Simulation summary

gaseous SbCl3(PH3)⁺, doublet, in loosely held pieces, cation of: trichloro(phosphine)antimony by ωB97X-D3(BJ) (remark: DFT may falsely share the charge between the ion's pieces) => Hirshfeld charge on the Sb atom 0.64 e, least positive Hirshfeld charge on one Cl atom -0.09 e, most positive Hirshfeld charge on one Cl atom -0.03 e, Hirshfeld spin population on the Sb atom 0.01, lowest Hirshfeld spin population on one Cl atom 0.00, highest Hirshfeld spin population on one Cl atom 0.23
gaseous SbHF⁻, singlet, anion of: fluorohydridoantimony by ωB97X-D3(BJ) => Hirshfeld charge on the Sb atom -0.49 e, Hirshfeld charge on the H atom -0.13 e, Hirshfeld charge on the F atom -0.38 e
gaseous SbOF2⁺, triplet, cation of: difluorooxoantimony by ωB97X-D3(BJ) (remark: a ground state's spin is unsure) => Hirshfeld charge on the Sb atom 1.07 e, Hirshfeld charge on the O atom 0.26 e, Hirshfeld charge on each F atom -0.17 e, Hirshfeld spin population on the Sb atom 0.01, Hirshfeld spin population on the O atom 1.98, Hirshfeld spin population on each F atom 0.01
gaseous SbH2Ph⁺, doublet, cation of: dihydrido(phenyl)antimony by ωB97X-D3(BJ) => Hirshfeld charge on the Sb atom 0.63 e, Hirshfeld charge on each lone H on the central Sb 0.04 e, Hirshfeld charge on the phenyl ligand 0.29 e, Hirshfeld spin population on the Sb atom 0.64, Hirshfeld spin population on each lone H on the central Sb 0.05, Hirshfeld spin population on the phenyl ligand 0.26
gaseous SbO2(OH), name: hydroxodioxoantimony by ωB97X-D3(BJ) => Hirshfeld charge on the Sb atom 0.90 e, Hirshfeld charge on each lone O on the central Sb -0.39 e, Hirshfeld charge on the hydroxo ligand -0.11 e
gaseous SbEt⁺, doublet, cation of: ethylantimony by ωB97X-D3(BJ) => Hirshfeld charge on the Sb atom 0.86 e, Hirshfeld charge on the ethyl ligand 0.14 e, Hirshfeld spin population on the Sb atom 0.93, Hirshfeld spin population on the ethyl ligand 0.07
gaseous SbFBr⁻, singlet, anion of: bromofluoroantimony by ωB97X-D3(BJ) (remark: a ground state's spin is unsure) => Hirshfeld charge on the Sb atom -0.27 e, Hirshfeld charge on the F atom -0.35 e, Hirshfeld charge on the Br atom -0.38 e
gaseous SbHCl2⁻, doublet, anion of: dichlorohydridoantimony by ωB97X-D3(BJ) => Hirshfeld charge on the Sb atom 0.07 e, Hirshfeld charge on the H atom -0.08 e, Hirshfeld charge on each Cl atom -0.49 e, Hirshfeld spin population on the Sb atom 0.87, Hirshfeld spin population on the H atom 0.02, Hirshfeld spin population on each Cl atom 0.06
gaseous Sb(SiMe3)3⁺, doublet, cation of: tris(trimethylsilyl)antimony by ωB97X-D3(BJ) => Hirshfeld charge on the Sb atom 0.18 e, Hirshfeld charge on each trimethylsilyl ligand 0.27 e, Hirshfeld spin population on the Sb atom 0.77, Hirshfeld spin population on each trimethylsilyl ligand 0.08
gaseous SbF, name: antimony monofluoride by ωB97X-D3(BJ) => Hirshfeld charge on the Sb atom 0.27 e, Hirshfeld charge on the F atom -0.27 e, Hirshfeld spin population on the Sb atom 1.89, Hirshfeld spin population on the F atom 0.11
gaseous SbCl2(NMe2), name: dichloro(dimethylamido)antimony by ωB97X-D3(BJ) => Hirshfeld charge on the Sb atom 0.49 e, least positive Hirshfeld charge on one Cl atom -0.21 e, most positive Hirshfeld charge on one Cl atom -0.18 e, Hirshfeld charge on the dimethylamido ligand -0.11 e
gaseous Sb(OH)⁻, doublet, anion of: hydroxoantimony by ωB97X-D3(BJ) => Hirshfeld charge on the Sb atom -0.67 e, Hirshfeld charge on the hydroxo ligand -0.33 e, Hirshfeld spin population on the Sb atom 0.92, Hirshfeld spin population on the hydroxo ligand 0.08
gaseous SbF3⁻, doublet, anion of: antimony trifluoride by ωB97X-D3(BJ) => Hirshfeld charge on the Sb atom 0.17 e, least positive Hirshfeld charge on one F atom -0.43 e, most positive Hirshfeld charge on one F atom -0.32 e, Hirshfeld spin population on the Sb atom 0.86, Hirshfeld spin population on each F atom 0.05
gaseous SbHCl2, name: dichlorohydridoantimony by ωB97X-D3(BJ) => Hirshfeld charge on the Sb atom 0.41 e, Hirshfeld charge on the H atom -0.05 e, Hirshfeld charge on each Cl atom -0.18 e
gaseous SbOBr3, name: tribromooxoantimony by ωB97X-D3(BJ) => Hirshfeld charge on the Sb atom 0.57 e, Hirshfeld charge on the O atom -0.42 e, Hirshfeld charge on each Br atom -0.05 e
gaseous SbClBr⁻, triplet, anion of: bromochloroantimony by ωB97X-D3(BJ) (remark: a ground state's spin is unsure) => Hirshfeld charge on the Sb atom -0.01 e, Hirshfeld charge on the Cl atom -0.48 e, Hirshfeld charge on the Br atom -0.51 e, Hirshfeld spin population on the Sb atom 1.78, Hirshfeld spin population on the Cl atom 0.11, Hirshfeld spin population on the Br atom 0.11
gaseous SbH2(SiH3)⁺, doublet, cation of: dihydrido(silyl)antimony by ωB97X-D3(BJ) => Hirshfeld charge on the Sb atom 0.56 e, Hirshfeld charge on each lone H on the central Sb 0.04 e, Hirshfeld charge on the silyl ligand 0.36 e, Hirshfeld spin population on the Sb atom 0.82, Hirshfeld spin population on each lone H on the central Sb 0.03, Hirshfeld spin population on the silyl ligand 0.12
gaseous SbHBr2⁻, doublet, anion of: dibromohydridoantimony by ωB97X-D3(BJ) => Hirshfeld charge on the Sb atom 0.06 e, Hirshfeld charge on the H atom -0.07 e, Hirshfeld charge on each Br atom -0.49 e, Hirshfeld spin population on the Sb atom 0.86, Hirshfeld spin population on the H atom 0.02, Hirshfeld spin population on each Br atom 0.06
gaseous SbMe⁻, doublet, anion of: methylantimony by ωB97X-D3(BJ) => Hirshfeld charge on the Sb atom -0.71 e, Hirshfeld charge on the methyl ligand -0.29 e, Hirshfeld spin population on the Sb atom 0.94, Hirshfeld spin population on the methyl ligand 0.06
gaseous SbEt3, name: triethylantimony by ωB97X-D3(BJ) => Hirshfeld charge on the Sb atom 0.24 e, Hirshfeld charge on each ethyl ligand -0.08 e
gaseous SbCl2(NCO)⁺, doublet, cation of: dichloro(isocyanato)antimony by ωB97X-D3(BJ) => Hirshfeld charge on the Sb atom 0.83 e, Hirshfeld charge on each Cl atom 0.07 e, Hirshfeld charge on the isocyanato ligand 0.05 e, Hirshfeld spin population on the Sb atom 0.42, Hirshfeld spin population on each Cl atom 0.17, Hirshfeld spin population on the isocyanato ligand 0.24
gaseous SbHF⁺, singlet, cation of: fluorohydridoantimony by ωB97X-D3(BJ) => Hirshfeld charge on the Sb atom 1.12 e, Hirshfeld charge on the H atom 0.02 e, Hirshfeld charge on the F atom -0.14 e
gaseous SbH2(OEt)⁻, doublet, anion of: ethoxodihydridoantimony by ωB97X-D3(BJ) => Hirshfeld charge on the Sb atom -0.17 e, least positive Hirshfeld charge on one lone H on the central Sb -0.18 e, most positive Hirshfeld charge on one lone H on the central Sb -0.10 e, Hirshfeld charge on the ethoxo ligand -0.55 e, Hirshfeld spin population on the Sb atom 0.73, lowest Hirshfeld spin population on one lone H on the central Sb 0.01
gaseous Sb(SiH3)3⁻, doublet, anion of: tris(silyl)antimony by ωB97X-D3(BJ) => Hirshfeld charge on the Sb atom -0.23 e, least positive Hirshfeld charge on one silyl ligand -0.40 e, most positive Hirshfeld charge on one silyl ligand -0.18 e, Hirshfeld spin population on the Sb atom 0.38, lowest Hirshfeld spin population on one silyl ligand 0.06, highest Hirshfeld spin population on one silyl ligand 0.51